DFT results

r2SCAN with semicore states gives an O atom (bonded to 2 Ga and 1 Zn at 1.78 to 1.98 Å) in non-crystalline In–Ga–Zn oxide with [In]:[Ga]:[Zn] = 2:2:1 (defect-free, quenched sample 5) (remark: such values missed their lab check; a learned potential made the glass) a C_Q(¹⁷O) of -4.24 MHz.